Q: What does PBEsol give for CoInAl<sub>2</sub> [Cmcm, #63]?
A: The Debye temperature (elastic) is 346.0 K.

Task: estimate the PBEsol result for Lu<sub>2</sub>SiSe [R-3m, #166].
Answer: Debye temperature (elastic) 271.1 K